First-principles data

Calculations on AgInSeS (I212121) with SevenNet-0 (machine-learned potential) yield an E_mix (ref. AgInSe2 and AgInS2, both I-42d) of 2.994 meV per atom.